Crystal; Space group; Theory; Total magnetic moment per atom [μB/atom]
chalcopyrite As2BeSi; I-42d, no. 122; HSE06+D3; 0.00
CsO3RbSn2; R-3m, no. 166; HSE06 hybrid DFT; 0.00
GaOsO4; C2/m; r2SCAN meta-GGA; 0.00
ScAg2In; Fm-3m; r2SCAN meta-GGA; 0.00
Ni5Sb4O15; P21; HSE06 hybrid DFT; 0.00
As8Ga12Ge14Rb5; F-43m, no. 216; r2SCAN+rVV10; 0.00
Be3CuScZn; P-6m2, no. 187; r2SCAN meta-GGA; 0.00
Al9La2; Cmcm, no. 63; r2SCAN meta-GGA; 0.00